First-principles data

HSE06 gives a-La2O3/a-SiO2 interface with a nearby oxygen vacancy (site in the amorphous La2O3 film, 5.8 Å off interface 2, CN = 3 (La)) (remark: one site in one model) a net spin moment of the cell at charge +1 of 1 Bohr magnetons, a d(La–La), shortest across the vacancy in the +1 charge state of 3.63 angstrom and a maximum Hirshfeld spin moment on a single atom (La), charge state +1 of 0.24 Bohr magnetons. HSE06 gives a near-interface Ge vacancy in SiO2/Si0.75Ge0.25(110) (Si0.75Ge0.25 pseudomorphic to Si) (6.8 Å from interface 1 on the Si0.75Ge0.25 side, at a site with 1 Ge and 3 Si nearest neighbours) (remark: one site in one model) a net spin moment of the cell at charge -1 of 1 Bohr magnetons, a d(Si–Si), shortest across the vacancy in the -1 charge state of 2.69 angstrom and a maximum Hirshfeld spin moment on a single atom (Si), charge state -1 of 0.33 Bohr magnetons. ωB97X-D3(BJ) predicts that the gas-phase insertion GeCl4 + SiHCl → GeCl3SiHCl2 has a S(products) − S(reactants) at 298 K and 1 bar of -151.3 J/(mol K) and a reaction zero-point energy change ΔE_ZPE of 10.6 kJ/mol. optB86b-vdW on r²SCAN geometries predicts that vacancy-assisted Mn migration in Nb2N [No. 162] (Nb-site substitutional–vacancy pair, vacancy also on the Nb site) (remark: not checked against measurements) has a solute–vacancy binding enthalpy at 0 K (positive when the pair is bound) of 0.28 eV. PBEsol ΔSCF on r²SCAN geometries gives Sb on Ge's site next to a vacancy of Ge in diamond-cubic Ge [Fd-3m] (at the measured lattice, charge -3, atom: Sb with 6 Ge at 2.66 to 3.28 Å, part of the defect) (remark: such values missed their lab check, which had only other elements; one k-point can split like atoms by about 0.3 eV; less sure, as charge may have moved towards the hole) a Sb 3d binding energy minus that of antimony substituting for germanium in charge state +1 of -1.26 eV. RPBE predicts that an Ir adatom on Zn(0001) (remark: the same calculation in r2SCAN+rVV10 missed its lab check on metal adatoms; the adatom is metastable, as it's lower once it enters or rearranges the surface; the adatom is partly embedded, or the surface buckles under it) has an adsorption energy relative to the free atom (negative = bound) of -4.838 eV. r²SCAN+rVV10 predicts that a loss peak (mostly the C-H stretch of CH2 bonded to C and N) in the infrared difference spectrum (after less before, reacting groups only, field normal to the surface, 20 cm-1 line width) of the step O-Hf(NEtMe)(OH)2* + H2O → O-Hf(OH)3* + HNEtMe (earlier: Hf(NEtMe)4 binds at O-H and loses NEtMe as HNEtMe, then H2O replaces the grafted group's NEtMe with OH, releasing HNEtMe (twice)) on hydroxylated α-cristobalite SiO2(101) (single silanols, 4.9 OH/nm²) (1.6 nm² supercell) (remark: such values missed their lab check in r2SCAN+rVV10; the product may have lower forms) has a harmonic normal-mode frequency of 2953 cm-1. transition-state theory on r²SCAN+rVV10 gives the reaction Si-O + CH3OH → Si-OCH3 + H-O of one molecule with one Si-O bond in Si32P4O74 supercell representing PSG with Si/P = 8 (at a typical Si–O–Si linkage of 132°, breaking bond 1.61 Å, target Si bonded to 4 O, leaving O to 2 Si) (remark: not checked against measurements; the glass is a bond-switching model; may be several orders of magnitude too high; no tunnelling or back reaction) a log10 of the reaction rate constant k in s⁻¹ at 25 °C, starting from the molecular precursor state beside the bond of -26.8 and a log10(r/s⁻¹) for the per-bond rate r at 25 °C and an equilibrium gas pressure of 1 bar of -26.8. PBEsol on HSE06 geometries predicts that substitutional Bi (Bi_{Si}) in Si (charge 0, spin 1/2, about Td symmetry, nucleus: Si with 4 Si at 2.35 to 2.36 Å, 5.78 Å from the atom with the most spin, mean of 12 alike) (remark: the cell is far too small for this state) has a Voronoi atomic spin population ρ of 0.004 electrons. r²SCAN gives an H atom (of a hydroxyl; nearest O at 0.988 and 1.88 Å; its O has In at 2.23 Å (which has 5 O), In at 2.23 Å (5 O), In at 2.27 Å (6 O)) at interstitial H (charge +1; as a hydroxyl; nearest metals In at 2.6 Å, In at 2.8 Å, In at 2.9 Å, In at 2.9 Å and In at 3.1 Å) in amorphous oxide of In and Zn in the atomic ratio 5:1 (remark: such values missed their lab check, which had only other elements; a learned potential made the glass) a ²H NMR quadrupolar coupling parameter C_Q of 0.227 MHz and a ηQ of 0.02. r²SCAN predicts that Zn at the Σ9 symmetric tilt boundary with GB plane (114) and tilt axis [1-10] in bcc W (Γ = 1/0.85 atoms/nm²) (remark: only its sign was checked against measurements) has a Rice-Wang ΔW_sep per solute, no solute migration to a better surface site after cleavage (< 0 embrittling) of -1.39 eV and a change in work of separation per area, solute retained at the site exposed by cleavage of -0.26 J/m². r²SCAN ΔSCF predicts that a Te antisite on the Cd site (Te_{Cd}) in CdTe (charge +2, atom: Cd with 4 Te at 2.81 to 2.94 Å, 4.7 Å from the defect) (remark: such values missed their lab check, which had only other elements) has a Cd 3d core-level binding energy shift from the defect-free crystal of 0.54 eV, an initial-state contribution to the Cd 3d core-level shift relative to the perfect crystal of 0.58 eV and a final-state contribution to the Cd 3d core-level shift relative to the perfect crystal of -0.04 eV. r²SCAN gives an O atom (bonded to 2 In and 1 Ga; 1.80 Å from the defect) at interstitial H (charge +1; as a hydroxyl; nearest metals Ga at 2.4 Å, In at 2.6 Å, Zn at 2.9 Å, In at 3.1 Å and In at 3.2 Å) in amorphous In-Ga-Zn-O (In:Ga:Zn = 5:1:6) (remark: not checked against measurements; a learned potential made the glass; without the cell's charged background, about 0.2 eV higher per unit of positive charge; with the core hole its sign may differ) an initial-state O 1s core-level binding energy shift relative to the O average in the defect-free film of 0.04 eV and an initial-state O 1s core-level binding energy shift relative to the same atom in the defect-free structure of -0.03 eV. LAK on r²SCAN geometries gives an O atom (bonded to 2 In and 2 Ga at 1.88 to 2.58 Å) in amorphous In-Ga-Zn-O (In:Ga:Zn = 1:4:1) (melt-quench model no. 7, without defects) (remark: such values missed their lab check; a learned potential made the glass) a ¹⁷O C_Q of 4.34 MHz. HSE06 on r²SCAN geometries gives an O atom (neighbours Ga at 1.86 Å (which has 4 O), Ga at 1.91 Å (3 O), In at 2.07 Å (5 O); 2.64 Å from the defect) at an O vacancy with one H 2.4 Å away (charge 0; as H on metal; the missing O was bonded to 3 In and 1 Ga; the metals nearest to the vacant site are Ga at 1.6 Å, In at 2.3 Å, In at 2.5 Å, In at 3.6 Å and Ga at 3.8 Å) in amorphous In-Ga-Zn-O (In:Ga:Zn = 3:1:1) (remark: a learned potential made the glass; it may ionize in a larger cell; this form is never the stable one in HSE06) a s contribution to the local spin moment in the PAW sphere of 0.015 electrons and an atomic p spin population (PAW sphere) of 0.046 electrons. LDA predicts that a 4-layer GaS slab in the AbbA/BccB/CbbC/BaaB stacking order (site letters run upward through the stack, cations lowercase and anions uppercase) (remark: not checked against measurements) has a calculated electronic band gap of 1.61 eV.